DFT results

[DFT-r2SCAN] SrMgZn2Ge2 (P-3m1): absorptive part of the interband relative permittivity at 3 eV = 22, absorptive part of the interband relative permittivity at 5 eV = 5.7
[DFT-r2SCAN] PtPd3La3 (Imm2): absorptive part of the interband relative permittivity at 3 eV = 14, absorptive part of the interband relative permittivity at 5 eV = 7.6